Crystal & System & Functional & Remark & Result \\
\hline
fluorinated monoclinic HfO2(-111), with 18.3 F per nm² & one impact of a neutral 75 eV Ar atom, incident along the normal, aimed at a point 0.1 Å from the middle of the widest gap between the top atoms, on a line that passes 1.73 Å from F 1.0 Å above the top and 1.85 Å from F 0.3 Å above the top, slab at 0 K, depths below the host's highest atom, negative above it & r2SCAN molecular dynamics & one trajectory, not a mean & E$_{kin}$ of the slab at 0.7 fs 0.00 eV; E$_{kin}$ of the slab at 4.1 fs 0.00 eV; E$_{kin}$ of the slab at 7.5 fs 0.00 eV; E$_{kin}$ of the slab at 11 fs 0.07 eV; E$_{kin}$ of the slab at 14.5 fs 0.66 eV; E$_{kin}$ of the slab at 19.5 fs 10.75 eV \\
Cl/Si(100) at a coverage of 10.2 atoms/nm² (starting from the clean p(2×2) buckled-dimer surface) & one impact of a neutral 35 eV Ar atom, incidence normal to the surface, impact site 0.1 Å from the uppermost Si atom, passing 1.85 Å from Cl sitting 1.0 Å above the top and 0.10 Å from Si sitting at the top, target at 0 K, depths relative to the host's topmost atom, positive down & r2SCAN molecular dynamics & one trajectory, not a mean & E$_{kin}$ of the slab at 1 fs 0.00 eV; E$_{kin}$ of the slab at 6 fs 0.00 eV; E$_{kin}$ of the slab at 11 fs 0.01 eV; E$_{kin}$ of the slab at 16.2 fs 0.14 eV; E$_{kin}$ of the slab at 22 fs 1.72 eV; E$_{kin}$ of the slab at 26.4 fs 8.98 eV \\
β-Si$_3$N$_4$(0001), bare and reconstructed & one impact of a neutral 25 eV Ar atom, along the surface normal, aimed 0.1 Å off the outermost atom (N), line of flight 0.10 Å from N at the top and 1.47 Å from Si 0.6 Å down from the top, substrate at 0 K, depths positive below the host's highest atom, negative above & r2SCAN molecular dynamics & one trajectory, not a mean & E$_{kin}$ of the slab at 57.2 fs 7.29 eV; E$_{kin}$ of the slab at 97.9 fs 5.91 eV; E$_{kin}$ of the slab at 165 fs 5.29 eV; E$_{kin}$ of the slab at 215.3 fs 3.55 eV; E$_{kin}$ of the slab at 265.8 fs 4.00 eV; E$_{kin}$ of the slab at 317.6 fs 3.18 eV \\